Crystal	Symmetry	Method	Result
CuRuZn2	Pm-3m, No. 221	rMS-RPBEl	density of states within about 0.4 eV of the Fermi level 0.649 states/eV per atom; spin polarisation near the Fermi level -15.47 %; largest spin moment on one atom 0.895 μB
Au3B2	Imma	r2SCAN	formation energy 0.68 eV per atom